Computed values

Formula & Symmetry & System & Theory & Remark & Result & experimental value \\
\hline
K2CrOF5 & Cmcm & S substituting for F (site 2 of 3), 10% S & r2SCAN & - & mean nearest-neighbor distance dNN of the dopant site 2.289 Å; volumetric strain based on volume per atom 16.36 % & - \\
Mg2SnGeN4 & Pc & - & LDA & - & calculated largest energy gap near the Fermi level 2.006 eV; calculated E_LUMO − E_HOMO 2.006 eV & - \\
(11-20) RbLaSe2 surface & R-3m & thickness t = 4.4 Å & HSEsol & - & calculated lowest direct bandgap 3.504 eV & - \\
CsMnBr3 & P63/mmc & - & r2SCAN & not the ground state & shear modulus (VRH average) 6.13 GPa; E_VRH 16.18 GPa; elastic stiffness constant C11 27.14 GPa; elastic stiffness constant C12 9.21 GPa; elastic stiffness constant C13 5.37 GPa; elastic stiffness constant C33 41.85 GPa & C33 = 39.3 GPa (single crystal, 298 K, ultrasonic phase comparison) \\
CrRu5Si4 & P4/mmm & - & HSE06 & not the ground state & density of electronic states g(E) within roughly 0.2 eV on either side of the Fermi level 0.194 states/eV per atom; largest on-site spin moment 3.010 Bohr magnetons & - \\
Ca2Ir4NiP3 & P-4m2 & copper at the iridium position (CuIr) (site 3 of 3), 1 of 12 replaced & HSE06 & - & density of electronic states g(E) within roughly 0.4 eV on either side of the Fermi level 0.346 states/eV per atom & - \\
Zn3In2Ge3N8 & Cmm2 & neutral antisite zinc on the germanium sublattice (ZnGe) (site 1 of 2), simulation box of 32 atoms & r2SCAN & - & density of electronic states g(E) within roughly 0.4 eV on either side of the Fermi level 0.217 states/eV per atom & - \\
Bi2SO6 & C2/c & H substituting for O (site 1 of 3), 4.17% H & r2SCAN & doubtful & largest on-site spin moment 0.190 Bohr magnetons & - \\
β-MoSi2 & P6222 & ruthenium at the silicon position (RuSi), 1 of 18 replaced & r2SCAN & - & substitutional energy 2.00 eV & - \\
Sc4SiTe3 & P2/c & selenium at the tellurium position (SeTe) (site 1 of 3), 1 of 12 replaced & LDA & doubtful: it includes the strain energy of another functional's geometry & substitutional energy -0.95 eV & - \\
Fe2Ni5 & C2/m & - & MACE-MPA-0 (machine-learned potential) & without LO-TO splitting & top zone-centre optical mode 244 cm⁻¹ & - \\
Heusler ScPd2Pb & - & neutral antisite lead on the scandium sublattice (PbSc), simulation box of 32 atoms & r2SCAN & - & average outward displacement of the defect's nearest neighbors 0.127 Å; largest displacement magnitude among host-lattice atoms 0.127 Å & - \\